Computed values

At the r2SCAN+rVV10 level, a free-standing (010) film of 6 cation layers cut from antipolar orthorhombic (Pbca) ZrO2 (indexed on a 10.1 × 5.3 × 5.1 Å cell, with 2 H2O taken up on each face per 51 Å² cell) (remark: not checked against measurements) shows a change from the bulk in the spacing between cation layers 1 and 2 (counted from the surface, mean of both faces) of -2.4 %, a change from the bulk in the spacing between cation layers 2 and 3 (counted from the surface, mean of both faces) of 0.6 % and a change from the bulk in the spacing between cation layers 3 and 4 (counted from the surface, mean of both faces) of -0.2 %.
According to r2SCAN+rVV10, a freestanding (001)-oriented Hf0.5Zr0.5O2 thin film 3 cation layers thick, cut from the ferroelectric orthorhombic Pca2_1 phase (polar axis c, Hf and Zr in alternate planes, 1×2 cell, with 1 × (O²⁻ added on the positive face and O²⁻ taken off on the negative face) per 53 Å² cell, faces named by its polarization as cut) (remark: not checked against measurements; the film left that phase as it relaxed, and what it became depends on the search) has a change from the bulk in the spacing between cation layers 1 and 2 (counted from the polarization's positive face) of 2.6 % and a change from the bulk in the spacing between cation layers 2 and 3 (counted from the polarization's positive face) of 6.8 %.
At the r2SCAN+rVV10 level, a free-standing (112) slab of tetragonal (P42/nmc) HfO2 with 8 cation layers (indices referred to a 3.6 × 3.6 × 5.2 Å cell, 1 O adsorbed as peroxide per 36 Å² surface cell on each side) (remark: not checked against measurements) shows a change from the bulk in the spacing between cation layers 1 and 2 (counted from the face with the higher vacuum level) of -11.7 %, a change from the bulk in the spacing between cation layers 2 and 3 (counted from the face with the higher vacuum level) of 5.3 %, a change from the bulk in the spacing between cation layers 3 and 4 (counted from the face with the higher vacuum level) of 0.8 %, a change from the bulk in the spacing between cation layers 4 and 5 (counted from the face with the higher vacuum level) of 0.4 %, a change from the bulk in the spacing between cation layers 5 and 6 (counted from the face with the higher vacuum level) of 0.0 % and a change from the bulk in the spacing between cation layers 6 and 7 (counted from the face with the higher vacuum level) of 7.5 %.
At the r2SCAN+rVV10 level, a free-standing (001) film of 6 cation layers cut from β (C2/m) Ga2O3 (indexed on a 12.2 × 3.0 × 5.8 Å cell, 2×1 cell, with 1 H2O taken up on each face per 37 Å² cell) (remark: not checked against measurements) shows a change from the bulk in the spacing between cation layers 1 and 2 (counted from the surface, mean of both faces) of 0.3 %, a change from the bulk in the spacing between cation layers 2 and 3 (counted from the surface, mean of both faces) of -0.1 % and a change from the bulk in the spacing between cation layers 3 and 4 (counted from the surface, mean of both faces) of -0.2 %.
According to r2SCAN+rVV10, a free-standing (10-10) film of 6 cation layers cut from wurtzite (P63mc) ZnO (2×1 cell, with 2 HF taken up on each face per 34 Å² cell) (remark: not checked against measurements) has a change from the bulk in the spacing between cation layers 1 and 2 (counted from the surface, mean of both faces) of 1.6 %, a change from the bulk in the spacing between cation layers 2 and 3 (counted from the surface, mean of both faces) of 0.3 % and a change from the bulk in the spacing between cation layers 3 and 4 (counted from the surface, mean of both faces) of 0.2 %.
According to r2SCAN+rVV10, brookite TiO2(010) (Pbca, free-standing slab, 7 cation layers) (indices defined for lattice constants 9.2, 5.4, 5.1 Å, nothing adsorbed) (remark: this method missed its lab check) has a change from the bulk in the spacing between cation layers 1 and 2 (counted from the surface, mean of both faces) of -1.0 %, a change from the bulk in the spacing between cation layers 2 and 3 (counted from the surface, mean of both faces) of 0.0 % and a change from the bulk in the spacing between cation layers 3 and 4 (counted from the surface, mean of both faces) of 0.0 %.
At the r2SCAN+rVV10 level, a (100)-cut slab of B1-GaN (Fm-3m) with 4 cationic layers and vacuum on both sides (adsorbate-free) (remark: this method missed its lab check) shows a change from the bulk in the spacing between cation layers 1 and 2 (counted from the surface, mean of both faces) of -2.7 % and a change from the bulk in the spacing between cation layers 2 and 3 (counted from the surface, mean of both faces) of 1.0 %.
At the r2SCAN+rVV10 level, a (100)-cut slab of B1-MgO (Fm-3m) with 8 cationic layers and vacuum on both sides (2×2 cell, with 2 × (O replaced by 2 F) on each face per 35 Å² cell) (remark: not checked against measurements) shows a change from the bulk in the spacing between cation layers 1 and 2 (counted from the surface, mean of both faces) of 24.4 %, a change from the bulk in the spacing between cation layers 2 and 3 (counted from the surface, mean of both faces) of 0.5 %, a change from the bulk in the spacing between cation layers 3 and 4 (counted from the surface, mean of both faces) of 0.1 % and a change from the bulk in the spacing between cation layers 4 and 5 (counted from the surface, mean of both faces) of 0.1 %.
According to r2SCAN+rVV10, an unsupported ultrathin film of alpha-phase Al2O3 (corundum, R-3c) consisting of 12 cation layers parallel to (10-10) (indices referred to a 4.8 × 4.8 × 13.0 Å cell, 2 O adsorbed as peroxide per 62 Å² surface cell on each side) (remark: not checked against measurements) has a change from the bulk in the spacing between cation layers 1 and 2 (counted from the surface, mean of both faces) of 5.9 %, a change from the bulk in the spacing between cation layers 2 and 3 (counted from the surface, mean of both faces) of 2.1 %, a change from the bulk in the spacing between cation layers 3 and 4 (counted from the surface, mean of both faces) of -2.0 %, a change from the bulk in the spacing between cation layers 4 and 5 (counted from the surface, mean of both faces) of 1.2 %, a change from the bulk in the spacing between cation layers 5 and 6 (counted from the surface, mean of both faces) of -0.8 % and a change from the bulk in the spacing between cation layers 6 and 7 (counted from the surface, mean of both faces) of 0.5 %.